DFT results

Calculations on tricalcium aluminate (#1) with r2SCAN meta-GGA yield a computed band gap of 4.12 eV.
Calculations on O3SrZn2 (#36) (temperature: 300) with Boltzmann equation in r2SCAN yield an average lattice thermal conductivity at 300 K (r2SCAN) of 4.5 W/m·K, a lattice contribution to the thermal conductivity along the least conducting axis at 300 K, calculated by solving the BTE with the r²SCAN functional of 3.44 W/m·K, an anisotropy factor κ_lat(max)/κ_lat(min) at T = 300 K from the BTE with the r2SCAN meta-GGA of 1.58, an average relative linewidth ⟨Γ/ω⟩ at 300 K from the r2SCAN phonon Boltzmann equation of 2.38 % and a relative coherence contribution to the lattice thermal conductivity at 300 K (BTE, r2SCAN) of 5.61 %.
Calculations on C4Hf5Ta (#12) with r2SCAN meta-GGA yield a shear elastic modulus of 74 GPa and a Young's modulus of elasticity of 198 GPa.
Calculations on CuFe2O12V3 (#2) with HSE06, on the structure from r2SCAN+U, of the electrons alone, at long wavelengths yield a HSE06 refractive index of 2.269 and a birefringence at the HSE06 level of 0.355.
Calculations on Ruddlesden-Popper Ba2O4Zr (#139) with r2SCAN meta-GGA yield a ΔH_f of -3.39 eV atom⁻¹.
With HSE06 hybrid DFT, we obtain for CaO2Zn (#62) a computed band gap of 3.75 eV.
Calculations on beta-strontium orthosilicate with r2SCAN meta-GGA yield a fraction of the positive contribution to thermal expansion canceled by modes with negative Grüneisen parameters at 300 K (r2SCAN) of 0.00 %, a r2SCAN full-QHA average linear CTE at 300 K of 11.5 ppm/K and an abs(mean α_L(300–1000 K) − 5 × 10⁻⁶/K) by r²SCAN of 7.09 ppm/K.
Calculations on a (041) slab of B4EuRu (#55) with r2SCAN meta-GGA yield a surface energy γ of 2.15 J/m².
With r2SCAN meta-GGA, we obtain for Hf2NZr (#194) a ΔH_f of -0.96 eV atom⁻¹.
With r2SCAN meta-GGA, we obtain for ordered Mg0.5Zn0.5SiAs2 (#82) a ρ of 4.12 g cm⁻³, a formation energy with respect to competing phases of 14 meV/atom and an E_coh per atom of 3.34 eV atom⁻¹.
With r2SCAN+D4, we obtain for Ga2Se5 (#12) a compression modulus of 22 GPa.
Calculations on Cu2S3SiTeZn (#8) with r2SCAN meta-GGA yield a high-frequency dielectric constant of 7.70, a lowest optical phonon frequency ω_opt(Γ) of 73 1/cm, a maximum phonon frequency ω_max at Γ (with NAC) of 504 1/cm and a mean polar phonon frequency of 171 1/cm.